First-principles data

| Formula | Case | Method | Remark | Result |
|---|---|---|---|---|
| a free-standing (112) film of 8 cation layers cut from tetragonal (P42/nmc) HfO2 | indexed on a 3.6 × 3.6 × 5.2 Å cell, 2×1 cell, bare | PBEsol on r2SCAN+rVV10 geometries | not checked against measurements; it may have no barrier to the lower form; only metastable | surface energy γ (mean of both faces) 1.69 J/m²; relative energy ΔE referenced to monoclinic P21/c bulk 613.0 meV per cation; absolute electrostatic potential energy difference between the vacuum regions on either side of the slab 0.00 eV |
| substrate-free ZrO2 film 10 cation layers thick, cut parallel to the (100) plane of the tetragonal P42/nmc crystal | indexed with a = 3.6 Å, b = 3.6 Å, c = 5.2 Å, no adsorbates | r2SCAN on r2SCAN+rVV10 geometries | not checked against measurements; it may have no barrier to the lower form; only metastable | surface energy γ (mean of both faces) 1.61 J/m²; relative energy ΔE referenced to monoclinic P21/c bulk 456.3 meV per cation; absolute electrostatic potential energy difference between the vacuum regions on either side of the slab 0.00 eV |
| a free-standing (001) film of 6 cation layers cut from brookite (Pbca) TiO2 | indexed on a 9.2 × 5.4 × 5.1 Å cell, with 2 × (O replaced by 2 F) on each face per 50 Å² cell | r2SCAN on r2SCAN+rVV10 geometries | not checked against measurements | surface energy γ (mean of both faces, relative to the crystal and free HF and H2O at 0 K) -0.13 J/m²; formation energy of the F-substituted slab from the clean slab and HF with loss of H2O, per O replaced by 2 F (negative if favourable) -1.993 eV; absolute electrostatic potential energy difference between the vacuum regions on either side of the slab 0.26 eV |
| slab model of the antipolar orthorhombic Pbca Hf0.5Zr0.5O2 (001) surface (free-standing, 4 cation layers) | indices in the a, b, c = 10.0, 5.2, 5.1 Å setting, Hf/Zr alternating plane by plane, adsorbate-free | one-shot HSE06 on r2SCAN+rVV10 orbitals and geometries | not checked against measurements | surface energy γ (mean of both faces) 1.73 J/m²; relative energy ΔE referenced to monoclinic P21/c bulk 761.7 meV per cation; parent bulk phase energy with the monoclinic (P21/c) bulk set to zero 55.1 meV per cation |
| a free-standing (0001) film of 8 cation layers cut from α (corundum, R-3c) Al2O3 | indexed on a 4.8 × 4.8 × 13.0 Å cell, with 2 HF taken up on each face per 20 Å² cell | r2SCAN on r2SCAN+rVV10 geometries | not checked against measurements | surface energy γ (mean of both faces, relative to the crystal and free HF at 0 K) -0.88 J/m²; total energy referenced to the bulk alpha phase (corundum structure, R-3c) and isolated HF molecules (T = 0 K) -134.7 meV per cation; adsorption energy per HF relative to the bare film (negative if favorable) -1.708 eV |
| free-standing (110) film of 5 cation layers cut from zinc blende (F-43m) GaN | indexed with a = 4.5 Å, b = 4.5 Å, c = 4.5 Å, no adsorbates | r2SCAN on r2SCAN+rVV10 geometries | not checked against measurements | surface energy γ (mean of both faces) 2.04 J/m²; E_rel (ref. bulk WZ, P63mc) 741.5 meV per cation; energy of the crystal that it was cut from relative to the bulk wurtzite (P63mc) phase 13.8 meV per cation; absolute electrostatic potential energy difference between the vacuum regions on either side of the slab 0.00 eV |